First-principles data

Compound, Space group, Functional, Formation energy per atom [eV/atom]
ZrGe3O8, Cmmm, DFT (LDA), -2.4